{"formula": "ZnSc9N10", "sg": "R3m, No. 160", "case": "element: Sc", "xc": "r²SCAN, with a core hole", "average Sc 2p3/2 binding energy (core-hole method) [eV]": 398.00, "site-to-site spread in Sc 2p3/2 binding energy (max − min) [eV]": 0.88}